SevenNet-0 (machine-learned potential) predicts that Sn₅Sr₃ (Cmcm) has a bulk modulus K of 27 GPa.

HISS predicts that the ScY₂Mg(110) surface (P4mm) (9.9-Å-thick slab) has a workfunction of 3.10 eV.

r2SCAN+rVV10 gives a neutral I vacancy (site 2 of 3) in N2H3I3 (P21/m) (32-atom cell, from the pure elements) an E_f of 1.16 eV.

DFT (r2SCAN) gives TiHfB₄ (I4̄m2) a cell parameter a of 3.203 Å and a c of 10.76 Å.

DFT (r2SCAN) gives the (10-11) surface of Ca5Pb3 (P63/mcm) (5.2 Å film) a theoretical band-gap energy of 0.00 eV.

DFT (PBEsol) gives Pb₈Se₃TeS₄ (Pm) a V/N of 27.7 A^3/atom.

PET-OMat-S (machine-learned potential) gives Al₃CuPd₂ (P3̄m1) a Voigt–Reuss–Hill shear modulus of 37.32 GPa, a polycrystalline Young's modulus (Hill) of 102.7 GPa, an elastic stiffness c11 of 218.6 GPa, an elastic stiffness c12 of 107.9 GPa, an elastic stiffness c13 of 87.48 GPa and an elastic stiffness c33 of 243.7 GPa.

MVS gives a (110) surface slab of AlYLaMg (thickness ≈ 8 Å, Ce substituted for the outermost La) (remark: doubtful) a workfunction of 3.60 eV.